According to r2SCAN+rVV10, PtTi2Te6 in #162 has a bare intraband plasma frequency ħω_p of 1.54 eV, a smallest principal Drude plasma energy ħω_p of 0.27 eV, a position of the lowest plasmon resonance of 17.54 eV, an opaque-surface solar absorptance α_sol of 56 %, a visible light transmittance of a 10 nm film of 33 % and a hyperbolic window width of 0.00 eV.
At the r²SCAN level, ZrTi4In3 in P4/mmm shows a bare intraband plasma frequency ħω_p of 2.22 eV, a smallest principal Drude plasma energy ħω_p of 1.34 eV, a position of the lowest plasmon resonance of 14.20 eV, an opaque-surface solar absorptance α_sol of 43 %, a visible light transmittance of a 10 nm film of 26 % and a hyperbolic window width of 0.00 eV.
According to r²SCAN, YPd7Ga2 in #139 has a bare intraband plasma frequency ħω_p of 3.50 eV, a smallest principal Drude plasma energy ħω_p of 3.23 eV, a plasmonic figure of merit −ε′/ε″ at 633 nm of 0.04, an opaque-surface solar absorptance α_sol of 42 %, a visible light transmittance of a 10 nm film of 20 % and a hyperbolic window width of 0.00 eV.
According to r²SCAN, Cu3Bi in #221 has a bare intraband plasma frequency ħω_p of 7.97 eV, a position of the lowest plasmon resonance of 14.79 eV, a plasmonic figure of merit −ε′/ε″ at 633 nm of 0.19, an opaque-surface solar absorptance α_sol of 29 %, a visible light transmittance of a 10 nm film of 20 % and an average interband ε₂ between 800 and 2500 nm of 14.
According to r²SCAN, La2CdIn5 in #139 has a bare intraband plasma frequency ħω_p of 4.84 eV, a position of the lowest plasmon resonance of 11.71 eV, a plasmonic figure of merit −ε′/ε″ at 633 nm of 0.95, an opaque-surface solar absorptance α_sol of 29 %, a visible light transmittance of a 10 nm film of 24 % and a hyperbolic window width of 0.00 eV.
According to r²SCAN, In2GaSn in Fm-3m has a bare intraband plasma frequency ħω_p of 9.44 eV, a position of the lowest plasmon resonance of 12.12 eV, a plasmonic figure of merit −ε′/ε″ at 633 nm of 2.3, an opaque-surface solar absorptance α_sol of 11 %, a visible light transmittance of a 10 nm film of 11 % and an average interband ε₂ between 800 and 2500 nm of 62.
According to r²SCAN, Mn3Ni4Al in I4/mmm has a bare intraband plasma frequency ħω_p of 5.95 eV, a smallest principal Drude plasma energy ħω_p of 5.60 eV, a position of the lowest plasmon resonance of 15.00 eV, a plasmonic figure of merit −ε′/ε″ at 633 nm of 0.08, an opaque-surface solar absorptance α_sol of 41 % and a visible light transmittance of a 10 nm film of 34 %.
At the r²SCAN level, Mg4Rh2CuAu in #166 shows a bare intraband plasma frequency ħω_p of 5.98 eV, a smallest principal Drude plasma energy ħω_p of 5.83 eV, a position of the lowest plasmon resonance of 11.41 eV, a plasmonic figure of merit −ε′/ε″ at 633 nm of 0.78, an opaque-surface solar absorptance α_sol of 31 % and a visible light transmittance of a 10 nm film of 37 %.
According to r²SCAN, Nb14RuPd in Cmmm has a bare intraband plasma frequency ħω_p of 5.19 eV, a smallest principal Drude plasma energy ħω_p of 4.65 eV, a position of the lowest plasmon resonance of 11.02 eV, a plasmonic figure of merit −ε′/ε″ at 633 nm of 0.41, an opaque-surface solar absorptance α_sol of 30 % and a visible light transmittance of a 10 nm film of 17 %.
At the r²SCAN level, Ca6Pt5 in #71 shows a bare intraband plasma frequency ħω_p of 3.33 eV, a smallest principal Drude plasma energy ħω_p of 3.24 eV, a position of the lowest plasmon resonance of 10.46 eV, a plasmonic figure of merit −ε′/ε″ at 633 nm of 0.72, an opaque-surface solar absorptance α_sol of 37 % and a visible light transmittance of a 10 nm film of 34 %.
According to r2SCAN+rVV10, MgBi2 in Cmcm has a bare intraband plasma frequency ħω_p of 7.19 eV, a smallest principal Drude plasma energy ħω_p of 5.13 eV, a position of the lowest plasmon resonance of 12.90 eV, a plasmonic figure of merit −ε′/ε″ at 633 nm of 1.1, an opaque-surface solar absorptance α_sol of 23 % and a visible light transmittance of a 10 nm film of 22 %.
At the r²SCAN level, Y4Pd15In in P4/mmm shows a bare intraband plasma frequency ħω_p of 3.63 eV, a smallest principal Drude plasma energy ħω_p of 2.93 eV, a position of the lowest plasmon resonance of 9.44 eV, an opaque-surface solar absorptance α_sol of 48 %, a visible light transmittance of a 10 nm film of 19 % and a hyperbolic window width of 0.00 eV.
According to r²SCAN, Pd8Zn2S in #71 has a bare intraband plasma frequency ħω_p of 3.72 eV, a smallest principal Drude plasma energy ħω_p of 3.56 eV, a plasmonic figure of merit −ε′/ε″ at 633 nm of 0.12, an opaque-surface solar absorptance α_sol of 40 %, a visible light transmittance of a 10 nm film of 23 % and a hyperbolic window width of 0.00 eV.
According to r²SCAN, Sr3Ni6Sb4As2 in #71 has a bare intraband plasma frequency ħω_p of 3.82 eV, a smallest principal Drude plasma energy ħω_p of 2.66 eV, a position of the lowest plasmon resonance of 2.47 eV, an above-plasmon transparency window width of 0.00 eV, a plasmonic figure of merit −ε′/ε″ at 633 nm of 0.29 and an opaque-surface solar absorptance α_sol of 47 %.
According to r²SCAN, Ca2Mg2In2N in #141 has a bare intraband plasma frequency ħω_p of 3.39 eV, a smallest principal Drude plasma energy ħω_p of 2.35 eV, a position of the lowest plasmon resonance of 8.01 eV, an opaque-surface solar absorptance α_sol of 48 %, a visible light transmittance of a 10 nm film of 22 % and a hyperbolic window width of 0.00 eV.
According to r²SCAN, ZrNi5Zn7 in #44 has a bare intraband plasma frequency ħω_p of 3.54 eV, a smallest principal Drude plasma energy ħω_p of 2.73 eV, a position of the lowest plasmon resonance of 13.63 eV, a plasmonic figure of merit −ε′/ε″ at 633 nm of 0.29, an opaque-surface solar absorptance α_sol of 35 % and a visible light transmittance of a 10 nm film of 24 %.
According to r²SCAN, V6GaAl in #200 has a bare intraband plasma frequency ħω_p of 2.52 eV, a position of the lowest plasmon resonance of 18.75 eV, an opaque-surface solar absorptance α_sol of 41 %, a visible light transmittance of a 10 nm film of 16 % and an average interband ε₂ between 800 and 2500 nm of 44.
According to r²SCAN, BaLaAl2Ge2 in #164 has a bare intraband plasma frequency ħω_p of 3.13 eV, a smallest principal Drude plasma energy ħω_p of 2.40 eV, a position of the lowest plasmon resonance of 12.19 eV, an opaque-surface solar absorptance α_sol of 53 %, a visible light transmittance of a 10 nm film of 29 % and a hyperbolic window width of 0.00 eV.
According to r²SCAN, MnRh5Ga4 in #123 has a bare intraband plasma frequency ħω_p of 4.20 eV, a smallest principal Drude plasma energy ħω_p of 3.62 eV, a position of the lowest plasmon resonance of 19.44 eV, an opaque-surface solar absorptance α_sol of 47 %, a visible light transmittance of a 10 nm film of 24 % and a hyperbolic window width of 0.00 eV.
At the r²SCAN level, SrCuGaGe2 in #119 shows a bare intraband plasma frequency ħω_p of 3.30 eV, a smallest principal Drude plasma energy ħω_p of 2.88 eV, a position of the lowest plasmon resonance of 13.93 eV, an opaque-surface solar absorptance α_sol of 45 %, a visible light transmittance of a 10 nm film of 17 % and a hyperbolic window width of 0.00 eV.
At the r²SCAN level, Ca3PdAg8 in R3m shows a bare intraband plasma frequency ħω_p of 4.67 eV, a smallest principal Drude plasma energy ħω_p of 4.59 eV, a position of the lowest plasmon resonance of 7.69 eV, a plasmonic figure of merit −ε′/ε″ at 633 nm of 1.5, an opaque-surface solar absorptance α_sol of 25 % and a visible light transmittance of a 10 nm film of 47 %.
According to r²SCAN, Er3Pt2Ga9 in #71 has a bare intraband plasma frequency ħω_p of 4.14 eV, a smallest principal Drude plasma energy ħω_p of 2.83 eV, a position of the lowest plasmon resonance of 14.95 eV, an opaque-surface solar absorptance α_sol of 42 %, a visible light transmittance of a 10 nm film of 18 % and a hyperbolic window width of 0.03 eV.
At the r²SCAN level, Ti3NbIn2C2 in #156 shows a bare intraband plasma frequency ħω_p of 2.82 eV, a smallest principal Drude plasma energy ħω_p of 1.66 eV, a position of the lowest plasmon resonance of 15.76 eV, an opaque-surface solar absorptance α_sol of 48 %, a visible light transmittance of a 10 nm film of 23 % and a hyperbolic window width of 0.00 eV.
According to r²SCAN, Y2Ni4InSi3 in #115 has a bare intraband plasma frequency ħω_p of 4.64 eV, a smallest principal Drude plasma energy ħω_p of 3.82 eV, a position of the lowest plasmon resonance of 16.19 eV, a plasmonic figure of merit −ε′/ε″ at 633 nm of 0.04, an opaque-surface solar absorptance α_sol of 41 % and a visible light transmittance of a 10 nm film of 36 %.
At the r²SCAN level, NbNi6Ga in #123 shows a bare intraband plasma frequency ħω_p of 2.35 eV, a smallest principal Drude plasma energy ħω_p of 2.19 eV, a position of the lowest plasmon resonance of 16.28 eV, a plasmonic figure of merit −ε′/ε″ at 633 nm of 0.34, an opaque-surface solar absorptance α_sol of 35 % and a visible light transmittance of a 10 nm film of 15 %.
At the r²SCAN level, Zr2Pt2In in #136 shows a bare intraband plasma frequency ħω_p of 3.32 eV, a smallest principal Drude plasma energy ħω_p of 2.47 eV, a position of the lowest plasmon resonance of 13.22 eV, an opaque-surface solar absorptance α_sol of 43 %, a visible light transmittance of a 10 nm film of 21 % and a hyperbolic window width of 0.00 eV.
At the r²SCAN level, TaNb2 in #65 shows a bare intraband plasma frequency ħω_p of 7.88 eV, a smallest principal Drude plasma energy ħω_p of 7.43 eV, a position of the lowest plasmon resonance of 11.15 eV, a plasmonic figure of merit −ε′/ε″ at 633 nm of 0.20, an opaque-surface solar absorptance α_sol of 31 % and a visible light transmittance of a 10 nm film of 29 %.
According to r²SCAN, ZrRh5Si in P4/mmm has a bare intraband plasma frequency ħω_p of 4.92 eV, a smallest principal Drude plasma energy ħω_p of 4.63 eV, a position of the lowest plasmon resonance of 21.89 eV, a plasmonic figure of merit −ε′/ε″ at 633 nm of 0.06, an opaque-surface solar absorptance α_sol of 38 % and a visible light transmittance of a 10 nm film of 22 %.
According to r²SCAN, HfRu4Sn3 in I4/mmm has a bare intraband plasma frequency ħω_p of 2.51 eV, a smallest principal Drude plasma energy ħω_p of 2.09 eV, a position of the lowest plasmon resonance of 19.56 eV, an opaque-surface solar absorptance α_sol of 52 %, a visible light transmittance of a 10 nm film of 23 % and a hyperbolic window width of 0.00 eV.
At the r²SCAN level, Co2Ir in Cmcm shows a bare intraband plasma frequency ħω_p of 5.41 eV, a smallest principal Drude plasma energy ħω_p of 4.02 eV, a plasmonic figure of merit −ε′/ε″ at 633 nm of 0.17, an opaque-surface solar absorptance α_sol of 32 %, a visible light transmittance of a 10 nm film of 10 % and a hyperbolic window width of 0.00 eV.
According to r²SCAN, Ca2Mg3Si4 in C2/m has a bare intraband plasma frequency ħω_p of 2.30 eV, a smallest principal Drude plasma energy ħω_p of 1.24 eV, a position of the lowest plasmon resonance of 13.86 eV, an opaque-surface solar absorptance α_sol of 54 %, a visible light transmittance of a 10 nm film of 25 % and a hyperbolic window width of 0.00 eV.
According to r²SCAN, La2Ni4Ga3Sn in #115 has a bare intraband plasma frequency ħω_p of 3.95 eV, a smallest principal Drude plasma energy ħω_p of 2.86 eV, a position of the lowest plasmon resonance of 13.29 eV, a plasmonic figure of merit −ε′/ε″ at 633 nm of 0.40, an opaque-surface solar absorptance α_sol of 39 % and a visible light transmittance of a 10 nm film of 33 %.